## Ca5S4Se (space group C2/m), (110) surface, 7.6 Å film
r2SCAN results
surface energy: 1.14 J/m²

## FePt3Cu2 (space group Cmmm), (010) face, 11.7 Å thick film
WC results
remark: doubtful: it includes the strain energy of another functional's geometry
surface energy: 2.29 J/m²

## SrCuZnGe2 (space group P4/nmm), (100) face, 6.4 Å thick film
PBEsol results
surface energy: 0.92 J/m²

## Fe3Ir8 (space group C2/m), (100) surface, 12.2 Å film
PBEsol results
surface energy: 3.40 J/m²

## Nb2Cu (space group I4/mcm), (100) surface, 12.5 Å film
PET-MAD-S 1.6 (machine-learned potential) results
surface energy: 2.32 J/m²

## MgSc2Co (space group P4/mmm), (110) surface, 4.4 Å film
PET-OMat-S (machine-learned potential) results
surface energy: 1.04 J/m²

## Ti4Pd4Au3 (space group I4/mmm), (001) face, 15.7 Å thick film
PET-OMat-S (machine-learned potential) results
surface energy: 1.73 J/m²

## Ti6Ni7 (space group R-3m), (10-11) surface, 4.0 Å film
r2SCAN results
surface energy: 2.48 J/m²

## Ni4Cu (space group I4/m), (110) face, 3.9 Å thick film
HSE12s results
remark: doubtful: it includes the strain energy of another functional's geometry
surface energy: 1.15 J/m²

## Co4PtNi (space group Pmm2), (110) face, 4.1 Å thick film
MACE-MPA-0 (machine-learned potential) results
surface energy: 1.93 J/m²

## Sc4ZrNi5 (space group P4/mmm), (101) face, 6.1 Å thick film
PBEsol results
surface energy: 1.95 J/m²

## Ru2CoAg (space group P3m1), (11-20) face, 8.1 Å thick film
r2SCAN results
remark: doubtful
surface energy: 2.18 J/m²

## Nb3Ru4Al (space group P4/mmm), (110) face, 10.8 Å thick film
r²SCAN+SOC results
remark: doubtful: it includes the strain energy of another functional's geometry
surface energy: 2.22 J/m²

## CaLa2Pd (space group Pnma), (001) face, 9.6 Å thick film
r2SCAN results
surface energy: 0.80 J/m²

## LaC8 (space group P6/mmm), (10-10) face, 8.6 Å thick film
PET-OMAD-S (machine-learned potential) results
surface energy: 2.25 J/m²

## Ba3Au (space group Cmcm), (110) face, 8.4 Å thick film
r²SCAN+rVV10 results
surface energy: 0.53 J/m²

## PdCuGa (space group I4mm), (100) face, 6.2 Å thick film
r2SCAN results
surface energy: 1.39 J/m²

## KTl (space group P63/mmc), (11-20) face, 10.7 Å thick film
PBEsol results
surface energy: 0.27 J/m²

## In3Se2S2 (space group C2/m), (110) face, 11.1 Å thick film
PBEsol+D3(BJ) results
remark: doubtful: it includes the strain energy of another functional's geometry
surface energy: 0.76 J/m²

## Ti4AuZn (space group P4/mmm), (110) face, 4.2 Å thick film
HSE06 results
remark: doubtful: it includes the strain energy of another functional's geometry
surface energy: 2.01 J/m²

## Ta2MoO6 (space group P42/mnm), (001) face, 8.5 Å thick film
r2SCAN results
surface energy: 2.38 J/m²

## Ba2CaAg2S4 (space group C2/m), (010) surface, 8.1 Å film
vdW-DF-C09 results
remark: doubtful: it includes the strain energy of another functional's geometry
surface energy: 1.17 J/m²

## W6Mo (space group C2/m), (110) face, 8.7 Å thick film
LDA+SOC results
remark: doubtful: it includes the strain energy of another functional's geometry
surface energy: 3.88 J/m²

## HfB (hafnium monoboride) (space group Cmcm), (100) face, 10.5 Å thick film
HSEsol results
remark: doubtful: it includes the strain energy of another functional's geometry
surface energy: 3.23 J/m²